(001) Sn2Se3 surface (Pnma), 21.4 Å film
functional: r²SCAN+rVV10
remark: doubtful: it includes the strain energy of another functional's geometry
surface energy: 0.20 J/m2

(100) rutile-type RuO2 surface, 8.9 Å film
functional: DFT (LDA)
remark: doubtful: it includes the strain energy of another functional's geometry
surface energy: 1.99 J/m2